* Ti7Al13 (space group P4/mmm): r2SCAN bulk elastic modulus 115 GPa
* LiMg$_2$Hf$_2$TaN$_6$ (space group Fddd): r2SCAN bulk elastic modulus 189 GPa
* B2 AuCd: r2SCAN bulk elastic modulus 107 GPa
* Ni3GeN (space group Pm-3m): r2SCAN bulk elastic modulus 201 GPa
* Al$_7$BN$_8$ (space group Cm): r2SCAN+rVV10 bulk elastic modulus 223 GPa
* Mn$_5$GeSi$_2$ (space group Cmcm): r2SCAN bulk elastic modulus 142 GPa
* LuY$_2$CuO$_6$ (space group P2/c): r2SCAN bulk elastic modulus 160 GPa
* VSiO$_4$ (space group Cmcm): r2SCAN+U bulk elastic modulus 124 GPa